r2SCAN+rVV10 gives the 193Ir Mössbauer resonance in yttrium iridium selenide (Y7IrSe5) in Cmc21 a quadrupole splitting (QS) at the Ir site of -4.30 mm/s, an Ir-site V_zz of -27.2 ×10²¹ V/m² and an Ir quadrupolar asymmetry parameter η_Q of 0.39.
r2SCAN predicts that the 193Ir Mössbauer resonance in scandium iridium copper silicide (ScIrCuSi2) in I-4m2 has a quadrupole splitting (QS) at the Ir site of -1.61 mm/s, an Ir-site V_zz of -10.4 ×10²¹ V/m² and an Ir quadrupolar asymmetry parameter η_Q of 0.00.